Task: estimate the r²SCAN result for Y3Rh4Zn4 [Immm].
Answer: plasma frequency ωp 3.56 eV, rms band velocity at the Fermi level 4.56 ×10⁵ m/s, ρλ 19.2 ×10⁻¹⁶ Ω m², smallest principal plasma frequency 2.85 eV, maximum Drude plasma frequency 4.22 eV and ρλ product along the best axis 13.5 ×10⁻¹⁶ Ω m²

Task: estimate the r²SCAN result for CsSb(AsO4)2 [P-3].
Answer: ΔEf -1.54 eV/atom

Task: estimate the r²SCAN result for Na4WO5 [P-1].
Answer: DOS effective mass md* of the conduction band 8.5 m_0, effective density of states at the conduction band edge at 300 K 6.2e+20 cm⁻³, E_CB2 − E_CB1 0.03 eV, effective hole mass 23 m_0, valence-band density-of-states effective mass 19 m_0 and Nv at 300 K 2.1e+21 cm⁻³

Task: estimate the r²SCAN result for Na3BiO3 [I-43m].
Answer: electron effective mass 8.60 m_0

Q: What does HSE give for Rb2TlNi3F12 [R-3m]?
A: The maximum absolute site-projected moment within Ni spheres is 1.52 μB.

Q: What does r²SCAN+U give for Ca2TiTaO6 [C2/m]?
A: The average on-site plus induced spin moment μs per Ti is 1 μB.

Task: estimate the r²SCAN result for TlTm(SO4)2 [C2/m].
Answer: average volume per atom 16.7 Å^3/atom

Q: What does r²SCAN give for LiLaZn2H8 [P-3]?
A: The Zn–H nearest-neighbor distance is 1.60 Å, the Li–H nearest-neighbor distance is 1.92 Å and the La–H nearest-neighbor distance is 2.45 Å.

Q: What does r²SCAN give for ScHf2Cu4Ge4 [Immm]?
A: The density of states at the Fermi level is 0.30 per eV per atom.

Q: What does r²SCAN + spin-orbit coupling give for NaGa(SeO3)2 [Pnma]?
A: The VB spin splitting is 0.00 meV, the spin-splitting parameter α of the valence band is 0.00 eV Å, the spin-orbit-induced spin splitting in the conduction band is 0.00 meV and the spin-splitting coefficient αCB is 0.00 eV Å.

Q: What does r²SCAN give for NbS [Cm]?
A: The mean Bader charge on niobium atoms is 1.14 e and the mean Bader charge on sulfur atoms is -1.14 e.

Q: What does r²SCAN+rVV10 shifted to the HSE06 gap give for Sb5O7I [P21/c]?
A: The refractive index extrapolated to infinite wavelength is 2.23, the high-frequency dielectric constant is 4.98, the refractive index at 589 nm is 2.34, the long-wavelength Δn is 0.044, the Δn(589 nm) is 0.058 and the Abbe no. is 16.
When it is measured, the refractive index is 2.25 (2MC (alpha), n1, first main vibration direction in the a-c plane). When Sb5O7I (2MA (beta), Pc) is measured, the size of the birefringence is 0.035 (at 632.8 nm, 298 K, in the a-c plane).